{"formula": "isolated Mn adatom at the B-type step (triangular microfacet) on Au(111)", "xc": "transition-state theory on RPBE with r²SCAN+rVV10's prefactor", "remark": "the same calculation in r2SCAN+rVV10 missed its lab check on barriers; the adatom is metastable, as it's lower once it enters or rearranges the surface", "terrace hopping rate per path at 25 °C [s⁻¹]": 4.3e+10, "terrace hopping rate per path at 100 °C [s⁻¹]": 9.6e+10}